When LaTh2O4N in #160 is calculated with DFT (r2SCAN), the total magnetic moment per atom is 0.00 μB per atom.

When SiB6O11 in #5 (compare: mixture) is calculated with DFT (PBEsol), the PBEsol equilibrium volume is 23.06 Å^3/atom and the PBEsol formation enthalpy ΔHf at 0 K is -2.485 eV/atom.

We ran hybrid DFT (HSE06) on HfTaO3N in P21 and found that its heat of formation is -2.75 eV/atom.

When CoO2 in Pa-3 (double counting: following, kelvin: 600) is calculated with PBEsol+DMFT at 600 K, paramagnetic, the DMFT band gap in the paramagnetic phase is 4.1 eV, the largest screened local moment along one axis from paramagnetic DMFT is 2.9 Bohr magnetons and the maximum DMFT instantaneous local moment √⟨m_z²⟩ is 2.90 Bohr magnetons.